With PBEsol+D3, we obtain for In<sub>3</sub>Al<sub>2</sub>P<sub>5</sub> (space group #119) (remark: doubtful: it includes the strain energy of another functional's geometry) an E<sub>f</sub> of -0.33 eV/atom.

With PBEsol+D3(BJ), we obtain for InAl3N2As2 (space group P3m1) (+2.4% shear strain between [1-100] and [11-20]) a density of states within about 0.2 eV of the Fermi energy of 0.075 states/eV per atom.